According to LDA, a neutral Ca-on-Ba antisite in BaCaZn2Ge2 (space group P-3m1) (24-atom cell) has a density of states within about 0.4 eV of the Fermi level of 0.258 states/eV per atom.
At the HSE06 level, a neutral Y-on-Bi antisite in Y4Bi3 (space group I-43d) (28-atom cell) shows a density of states within about 0.4 eV of the Fermi level of 0.789 states/eV per atom.
At the r²SCAN level, a La-on-Y substitution in YFeC (space group P42/mmc) (1 in 8) shows a density of states within about 0.4 eV of the Fermi level of 0.643 states/eV per atom, a spin polarisation near the Fermi level of -44.27 %, a net spin moment of the cell of 13.34 μB and a largest spin moment on one atom of 1.957 μB.
At the r²SCAN level, a Co-on-Pd substitution in B2 PdCu (1 in 16) shows a density of states within about 0.4 eV of the Fermi level of 0.774 states/eV per atom, a spin polarisation near the Fermi level of -10.25 %, a net spin moment of the cell of 2.352 μB and a largest spin moment on one atom of 2.059 μB.
According to PBEsol, a Pt-on-Pd substitution in V7Pd (space group I4/mmm) (1 in 4) has a density of states within about 0.4 eV of the Fermi level of 0.998 states/eV per atom.
At the PBEsol level, a Hg-on-Ag substitution (site 1 of 2) in Ag3F8 (space group P21/c) (8.33% Hg) shows a density of states within about 0.4 eV of the Fermi level of 0.304 states/eV per atom.
At the HSE06 level, Cu4In3Sn (space group Pmm2) shows a density of states within about 0.4 eV of the Fermi level of 0.272 states/eV per atom.
At the PBEsol level, V6CrRu (space group P4/mmm) shows a density of states within about 0.4 eV of the Fermi level of 1.050 states/eV per atom.
At the rSCAN level, a neutral Ti vacancy in TiRh7 (space group Fm-3m) (32-atom cell) shows a density of states within about 0.4 eV of the Fermi level of 1.010 states/eV per atom.
At the N12 level, a neutral interstitial O atom in Au5Cu (space group P-62m) (36-atom cell) (remark: doubtful) shows a density of states within about 0.4 eV of the Fermi level of 0.326 states/eV per atom.
At the r²SCAN+rVV10 level, a Ge-on-C substitution in antiperovskite Ni3ZnC (1 in 8) shows a density of states within about 0.4 eV of the Fermi level of 0.483 states/eV per atom.
At the HSE06 level, neutral interstitial Rh in perovskite-type ScRh3B (35-atom cell) shows a density of states within about 0.4 eV of the Fermi level of 0.416 states/eV per atom.
According to GFN1-xTB (tight binding), a Zn-on-Nb substitution in Nb3S4 (space group P63/m) (1 in 12) has a density of states within about 0.4 eV of the Fermi level of 0.954 states/eV per atom.
According to PBEsol, CaAg2GaS4 (space group I-42m) has a density of states within about 0.4 eV of the Fermi level of 0.230 states/eV per atom.
According to HSE12, a neutral Y vacancy (site 3 of 3) in Y5S7 (space group C2/m) (36-atom cell) has a density of states within about 0.4 eV of the Fermi level of 0.000 states/eV per atom.
According to LDA, a Bi-on-Ge substitution in SnPtGe (space group F-43m) (1 in 8) has a density of states within about 0.4 eV of the Fermi level of 0.434 states/eV per atom.
At the HSEsol level, a neutral Ru vacancy in ScRuFe2C (space group P4/mmm) (30-atom cell) shows a density of states within about 0.4 eV of the Fermi level of 0.341 states/eV per atom, a spin polarisation near the Fermi level of -25.75 %, a net spin moment of the cell of 25.33 μB and a largest spin moment on one atom of 2.694 μB.
At the LDA level, a Pb-on-Mn substitution in L21 MnCo2Al (25% Pb) shows a density of states within about 0.4 eV of the Fermi level of 0.656 states/eV per atom, a spin polarisation near the Fermi level of 49.22 %, a net spin moment of the cell of 13.03 μB and a largest spin moment on one atom of 2.548 μB.
According to HSE06, a Cu-on-Au substitution in Heusler ZrAu2In (space group Fm-3m) (1 in 16) has a density of states within about 0.4 eV of the Fermi level of 0.278 states/eV per atom.
At the BEEF-vdW level, a Ta-on-W substitution (site 1 of 2) in W2TiMoTe8 (space group P3m1) (1 in 6) shows a density of states within about 0.4 eV of the Fermi level of 0.384 states/eV per atom.
According to r²SCAN, a Sc-on-Lu substitution in LuCuIn (space group P31m) (1 in 9) has a density of states within about 0.4 eV of the Fermi level of 0.369 states/eV per atom.
At the r²SCAN level, a neutral Sn vacancy in Sc3RhIn3Sn2 (space group P31m) (27-atom cell) shows a density of states within about 0.4 eV of the Fermi level of 0.458 states/eV per atom.
At the HSE06 level, Cu3AgHf2P4 (space group Cm) shows a density of states within about 0.4 eV of the Fermi level of 0.082 states/eV per atom.
According to PBEsol, a neutral Ca-on-Sr antisite in SrCaAuSi3 (space group Fmmm) (24-atom cell) has a density of states within about 0.4 eV of the Fermi level of 0.239 states/eV per atom.
According to LDA+U, Ag substituting for Cu in Ni3CuO (space group Pm-3m) (1 in 8) has a density of states within about 0.4 eV of the Fermi level of 0.549 states/eV per atom.
According to SG4, an As-on-P substitution in MgIn2P2 (space group P63/mmc) (1 in 16) has a density of states within about 0.4 eV of the Fermi level of 0.088 states/eV per atom.
At the r²SCAN level, HfZr3MoC5 (space group R3m) shows a density of states within about 0.4 eV of the Fermi level of 0.218 states/eV per atom.
At the PBEsol level, a Si-on-Ge substitution in Hf3GeCN (space group P-3m1) (1 in 6) shows a density of states within about 0.4 eV of the Fermi level of 0.295 states/eV per atom.
At the optB88-vdW level, a neutral Se-on-S antisite (next to 1 Mo and 2 Ta) in TaMoS2Se2 (space group Pmc21) (24-atom cell) shows a density of states within about 0.4 eV of the Fermi level of 0.487 states/eV per atom.
At the BEEF-vdW level, Y3Zn2Al7 (space group C2/m) shows a density of states within about 0.4 eV of the Fermi level of 0.364 states/eV per atom.
At the r²SCAN level, a neutral In-on-Bi antisite in Ti5InBi2 (space group C2/c) (32-atom cell) shows a density of states within about 0.4 eV of the Fermi level of 0.926 states/eV per atom.
At the HISS level, SrRh4Si3 (space group P4/mmm) shows a density of states within about 0.4 eV of the Fermi level of 0.283 states/eV per atom.